Relaxed structures from a DFT study of the reaction O-SiH3* + glycol → O-SiH2(OCH2CH2OH)* + H2 (co-reactant's ligand exchange; following O-H* + SiH3(NiPr2) → O-SiH3* + HNiPr2; the grafted Si is bonded to one O of the surface) on α-cristobalite SiO2(101) with 4.9 single silanols per nm²

They can include metastable forms, forms that only their symmetry keeps from distorting, and reference structures, such as a clean host or a free molecule. Many lattices were held, and may come from another functional. Learned potentials proposed many of the starting structures, and made any amorphous part.

A slab (2 C, 22 H, 66 O and 33 Si atoms), relaxed in r2SCAN+rVV10 with the first 40 atoms held:
123
Lattice="12.8567 0 0 -2.0524 12.6918 0 0 0 25" pbc="T T F"
H 7.08 2.814 6
H 3.353 5.987 6
H -0.375 9.16 6
H 8.755 12.333 6
H 1.73 0.184 6.474
H 10.859 3.357 6.474
H 7.132 6.53 6.474
H 3.405 9.703 6.474
O 5.86 1.102 7.332
O 2.133 4.275 7.332
O 11.262 7.448 7.332
O 7.535 10.621 7.332
Si 6.589 2.542 7.355
Si 2.862 5.715 7.355
Si -0.866 8.888 7.355
Si 8.264 12.061 7.355
Si 2.254 0.294 7.843
O 9.266 0.518 7.774
Si 11.383 3.467 7.843
O 5.539 3.691 7.774
Si 7.656 6.64 7.843
O 1.812 6.864 7.774
Si 3.929 9.813 7.843
O 10.942 10.037 7.774
O 0 2.816 7.898
O 9.129 5.989 7.898
O 5.402 9.162 7.898
O 1.675 12.335 7.898
Si 5.232 0.017 8.345
O 2.383 1.84 8.29
Si 1.505 3.19 8.345
O 11.512 5.013 8.29
Si 10.634 6.363 8.345
O 7.785 8.186 8.29
Si 6.907 9.536 8.345
O 4.058 11.358 8.29
O 7.806 2.577 8.414
O 4.078 5.75 8.414
O 0.351 8.923 8.414
O 9.48 12.096 8.414
Si 9.099 1.717 8.847
Si 5.384 4.896 8.845
Si 10.774 11.238 8.85
O 10.411 2.665 8.868
O 6.683 5.853 8.865
Si 1.651 8.066 8.855
O 2.954 9.022 8.867
O -0.772 12.187 8.87
O 1.53 3.786 9.849
O 10.703 7.009 9.821
O 6.957 10.191 9.816
O 5.237 0.617 9.851
O 8.829 1.138 10.325
O 5.226 4.319 10.344
O 10.526 10.657 10.336
O 1.47 7.498 10.36
O 9.372 5.225 11.186
O 5.521 8.483 11.176
Si 4.681 0.369 11.346
Si 0.956 3.511 11.331
Si 10.078 6.679 11.265
Si 6.311 9.894 11.257
O 0.246 2.06 11.377
O 1.817 11.657 11.37
O 8.996 7.818 11.633
O 5.287 11.074 11.641
O -0.091 4.681 11.712
O 10.913 0.594 11.802
Si 9.448 1.268 11.813
O 3.677 1.571 11.755
Si 5.789 4.547 11.845
Si 1.987 7.662 11.888
O -0.314 10.139 11.94
Si 11.059 10.778 11.855
O 7.255 3.91 12.047
O 3.472 7.06 12.073
O 9.615 2.817 12.246
O 5.9 6.111 12.226
Si 8.812 4.212 12.328
Si 5.013 7.456 12.326
O 2.069 9.217 12.335
O -1.663 12.312 12.349
O 5.881 0.38 12.422
Si 12.374 0.993 12.365
O 2.159 3.588 12.416
O 11.239 6.712 12.392
O 7.483 9.859 12.369
Si 1.181 10.564 12.372
O 8.471 0.494 12.837
Si 3.514 2.784 12.81
O 4.76 3.797 12.828
Si -0.308 5.858 12.807
O 0.979 6.838 12.848
Si 8.775 8.97 12.75
O 10.068 9.94 12.823
Si 5.14 12.198 12.805
O 9.018 4.916 13.788
O 5.187 8.16 13.788
O 12.177 1.568 13.851
O 1.185 11.187 13.873
H 6.089 8.178 14.139
H 9.909 4.845 14.16
O 8.419 8.273 14.18
H -0.025 2.121 14.329
O 3.363 2.292 14.349
O -0.663 5.246 14.27
H 8.723 7.364 14.3
H 4.804 10.561 14.274
O 4.982 11.508 14.258
H 3.024 1.405 14.59
H -0.071 4.606 14.695
H 1.859 2.971 14.922
H -1.054 10.653 15.017
Si 0.256 11.316 15.197
O 2.063 0.245 15.435
O 0.989 2.983 15.382
H 0.067 0.472 15.938
C 1.053 0.713 16.348
H 0.983 10.772 16.363
C 1.185 2.206 16.574
H 2.17 2.439 16.992
H 1.168 0.217 17.322
H 0.418 2.511 17.291

A slab (2 C, 22 H, 66 O and 33 Si atoms), relaxed in r2SCAN+rVV10 with the first 40 atoms held:
123
Lattice="12.8567 0 0 -2.0524 12.6918 0 0 0 25" pbc="T T F"
H 7.08 2.814 6
H 3.353 5.987 6
H -0.375 9.16 6
H 8.755 12.333 6
H 1.73 0.184 6.474
H 10.859 3.357 6.474
H 7.132 6.53 6.474
H 3.405 9.703 6.474
O 5.86 1.102 7.332
O 2.133 4.275 7.332
O 11.262 7.448 7.332
O 7.535 10.621 7.332
Si 6.589 2.542 7.355
Si 2.862 5.715 7.355
Si -0.866 8.888 7.355
Si 8.264 12.061 7.355
Si 2.254 0.294 7.843
O 9.266 0.518 7.774
Si 11.383 3.467 7.843
O 5.539 3.691 7.774
Si 7.656 6.64 7.843
O 1.812 6.864 7.774
Si 3.929 9.813 7.843
O 10.942 10.037 7.774
O 0 2.816 7.898
O 9.129 5.989 7.898
O 5.402 9.162 7.898
O 1.675 12.335 7.898
Si 5.232 0.017 8.345
O 2.383 1.84 8.29
Si 1.505 3.19 8.345
O 11.512 5.013 8.29
Si 10.634 6.363 8.345
O 7.785 8.186 8.29
Si 6.907 9.536 8.345
O 4.058 11.358 8.29
O 7.806 2.577 8.414
O 4.078 5.75 8.414
O 0.351 8.923 8.414
O 9.48 12.096 8.414
Si 10.777 11.239 8.846
Si 9.108 1.718 8.853
O 10.408 2.676 8.865
Si 5.379 4.895 8.852
O 6.682 5.848 8.867
Si 1.65 8.066 8.853
O 2.954 9.02 8.867
O -0.772 12.189 8.868
O 5.245 0.629 9.843
O 1.544 3.837 9.82
O 10.639 6.999 9.83
O 6.965 10.167 9.823
O 8.934 1.131 10.348
O 10.54 10.668 10.335
O 5.188 4.333 10.356
O 1.437 7.503 10.352
O 0.107 2.142 11.213
Si 4.622 0.406 11.315
Si 0.878 3.566 11.258
O 9.211 5.365 11.308
Si 10.003 6.778 11.295
O 5.469 8.551 11.259
Si 6.302 9.942 11.268
O 1.787 11.677 11.332
O -0.151 4.761 11.6
O 9 7.99 11.65
O 5.311 11.182 11.559
O 3.613 1.621 11.653
Si 11.078 10.858 11.847
Si 9.434 1.354 11.874
Si 5.684 4.55 11.882
Si 1.945 7.67 11.881
O 3.426 7.056 12.049
O -0.318 10.185 11.979
O 10.906 0.735 12.118
O 7.143 3.9 12.121
O 9.545 2.924 12.227
O -1.608 12.418 12.238
O 5.806 6.112 12.278
O 2.057 9.228 12.316
O 5.801 0.421 12.425
Si 12.457 1.1 12.354
O 2.032 3.573 12.389
Si 8.688 4.283 12.397
O 11.195 6.78 12.389
Si 4.953 7.481 12.367
O 7.446 9.942 12.405
Si 1.191 10.589 12.368
Si -0.366 5.886 12.749
Si 5.088 12.254 12.75
O 8.389 0.592 12.846
Si 3.375 2.763 12.783
O 0.923 6.863 12.839
Si 8.786 9.119 12.802
O 10.054 10.12 12.849
O 4.645 3.772 12.851
O -0.173 1.784 13.819
O 1.255 11.227 13.847
O 8.813 4.859 13.908
O 5.191 8.089 13.856
H 5.034 9.032 14.002
O 4.911 11.42 14.129
H 0.723 1.726 14.181
O 3.096 2.111 14.238
H 9.696 5.092 14.223
O -0.705 5.162 14.167
H -0.404 4.252 14.275
O 8.639 8.479 14.279
H 7.815 8.015 14.462
H 4.17 11.695 14.709
H 3.882 2.088 14.824
H 6.008 2.855 14.992
Si 1.372 11.485 15.432
O 5.429 2.361 15.583
O 2.833 12.228 15.657
H 7.011 1.011 15.764
H 0.308 12.386 15.918
H 1.358 10.195 16.153
C 6.185 1.426 16.353
C 5.259 0.321 16.791
H 6.6 1.916 17.243
H 4.366 0.755 17.26
H 3.716 12.379 17.526
